First-principles data

| compound | method | P-L bond length in the reactant (L = leaving ligand, bound through F) [Å] | Σ(Wiberg-Mayer bond orders) to the leaving ligand | relaxed force constant of the breaking bond [N/m] | atoms-in-molecules (AIM) charge on the leaving ligand in the reactant [e] | D$_{e}$ (frozen fragment geometries) [kJ/mol] |
|---|---|---|---|---|---|---|
| gas-phase reaction PH2F → PH2 + F | PBE0-D3(BJ) | 1.608 | 0.71 | 463 | -0.81 | 459 |